1. amorphous In-Ga oxide (In:Ga = 1:2), O atom (bonded to 2 In and 2 Ga at 1.92 to 2.40 Å), defect-free, quenched sample 2: LAK on r2SCAN geometries (remark: such values missed their lab check; a learned potential made the glass) C_Q (e²qQ/h) of ¹⁷O 1.69 MHz
2. wurtzite Al0.75Sc0.25N with Y on 16.7% of the cation sites, (0001) film at +3% biaxial strain, one quasi-random Al28Sc12Y8N48 cell: GGA-PBEsol (remark: not checked against measurements) static k value perpendicular to the c-axis at fixed strain 11.47, κ_33 (static, fixed strain) 19.65
3. three-coordinated Ge defect (2 × Ge, 1 × O neighbors) near the interface of Ge(001) with SiO₂, 0.6 Å into the Ge from interface 1, total charge 0, reaction: Ge-H → bare Ge + H in a nearby bond: r2SCAN + harmonic transition-state theory (remark: one path at one site in one model; only H's modes are counted; no tunnelling; not checked against measurements) k_H/k_D for the forward reaction at 125 °C 1.9, k_H/k_D for the forward reaction at 400 °C 1.6, reverse-rate isotope ratio, H over D, at T = 125 °C 1.5, reverse-rate isotope ratio, H over D, at T = 400 °C 1.4
4. formation of CCC* and C* from CCCC* on the Ni-terminated (100) facet of δ-phase Ni₂Si (axis convention b < a < c): harmonic transition-state theory on rev-vdW-DF2 (remark: this method missed its lab check on barriers) base-10 logarithm of the forward reaction rate constant in s⁻¹ at 200 °C -7.3, base-10 logarithm of the forward reaction rate constant in s⁻¹ at 300 °C -3.8, base-10 logarithm of the forward reaction rate constant in s⁻¹ at 400 °C -1.4, log10 of the reverse rate constant in s⁻¹ at 300 °C, per site at unit coverages 3.8
5. amorphous In-Zn oxide (In:Zn = 1:1), O atom (of a hydroxyl; neighbours In at 2.14 Å (which has 6 O), In at 2.19 Å (6 O), In at 2.39 Å (6 O); H at 0.989 Å; 0.99 Å from the defect) at an O vacancy holding two H (charge +2; as one H on metal and a hydroxyl; the missing O was bonded to 4 In; nearest metals In at 2.0 Å, In at 2.1 Å, In at 2.4 Å, In at 2.6 Å and In at 3.5 Å): r²SCAN (remark: such values missed their lab check; a learned potential made the glass) C_Q (e²qQ/h) of ¹⁷O -4.78 MHz, EFG asymmetry parameter η 0.64
6. Al(CH₃)Cl/Mo(321): rev-vdW-DF2 (remark: this method missed its lab check; some starts fell apart, so it may be short-lived) reaction energy to form it from solid aluminum and gaseous CH₄, HCl and H₂ -2.79 eV
7. Pca2_1 ZrO₂:Al with 6.25% Al on the cation sublattice and 1.56% compensating plus 1.56% uncompensated V_O on the O sublattice, cell and ions relaxed to zero stress, single Zr₃₀Al₂O₆₂ SQS cell, single-domain state, 1 along the long axis, 3 along P measured from the fluorite phase: r2SCAN+rVV10 (remark: not checked against measurements; uncertain, as one strain is very soft) piezoelectric charge coefficient (d33) -3.9 pm/V, piezoelectric charge coefficient (d31) -6.3 pm/V, piezoelectric charge coefficient (d32) -2.1 pm/V, piezoelectric charge coefficient (d15) -10.8 pm/V, piezoelectric charge coefficient (d24) 11.5 pm/V
8. a free-standing (10-10) film of 6 cation layers cut from wurtzite (P63mc) ZnO, 2×1 cell, with 2 × (O replaced by NH) on each face per 34 Å² cell: LDA on r2SCAN+rVV10 geometries (remark: not checked against measurements; unsure, as the film's gap is nearly or fully closed in r2SCAN+rVV10) specific surface energy (mean of both faces, relative to the crystal and free NH3 and H2O at 0 K) 1.45 J/m^2, energy relative to the bulk wurtzite (P63mc) phase and free NH3 and H2O at 0 K 253.1 meV per cation, total-energy change per substitution of NH for O on the bare film, with uptake of NH₃ and release of H₂O (negative when energetically favoured) 0.330 eV